{"formula": "V₃Ag", "sg": "Cmmm", "xc": "MS-B86bl", "formation energy per atom [eV/atom]": 0.1}
{"formula": "ZrHf3C4", "sg": "Pmmm", "xc": "AM05", "formation energy per atom [eV/atom]": -1.0}
{"formula": "ordered Cd₀.₄Hg₀.₂Zn₀.₄Te", "sg": "R3m", "xc": "r²SCAN", "mean atomic volume [Å³ per atom]": 33}
{"formula": "Ba2SrAs2O8", "sg": "R-3m", "xc": "vdW-DF3-opt2", "average electron effective mass [m0]": 0.42}
{"formula": "Li₂SiF₆", "sg": "P3̄1m", "xc": "vdW-DF2", "remark": "doubtful", "directionally averaged hole effective mass (harmonic mean) [m0]": 6.866}
{"formula": "SiPtO₄", "sg": "I4₁md", "xc": "GGA-PBEsol", "average electron effective mass [m0]": 0.53}
{"formula": "ordered Ga₀.₂Al₀.₈As", "sg": "R3m", "xc": "SCAN0", "calculated band gap E_g [eV]": 2.9}
{"formula": "Zr₂Ru₃Sn", "sg": "P3̄m1", "xc": "HSE", "average electron effective mass [m0]": 0.34}
{"formula": "Ag₃AuC₄N₄S₄", "sg": "Pm", "xc": "HSE", "remark": "doubtful: the cell and its end members may not have kept one structure", "excess enthalpy over a mechanical mixture of Pnnm AgCNS and Pnnm AuCNS [meV per atom]": 3.953}
{"formula": "Co₃Rh", "sg": "Pm3̄m", "xc": "GGA-PBEsol", "DOS within ~0.2 eV of E_F [states/eV per atom]": 1.373, "average Fermi velocity [10⁵ m/s]": 3.045, "spin polarization near E_F [%]": -39.01, "G_H [GPa]": 111.6, "E_Hill [GPa]": 287.4, "elastic stiffness constant C11 [GPa]": 310.4}
{"formula": "FrCsBr₂Cl₂", "sg": "P1̄", "xc": "GGA-PBEsol", "G_H [GPa]": 4.71, "E_Hill [GPa]": 12.10, "Γ-point frequency of the computational cell's topmost phonon branch [cm⁻¹]": 241.5, "excess enthalpy over a mechanical mixture of C2/m FrBrCl and C2/m CsBrCl [meV per atom]": 0.737, "VRH Poisson's ratio": 0.284, "speed of sound (longitudinal, polycrystalline) [km/s]": 1.986}
{"formula": "LuZnGa5", "sg": "P4/mmm", "xc": "SevenNet-0 (machine-learned potential)", "mean atomic volume [Å³ per atom]": 19}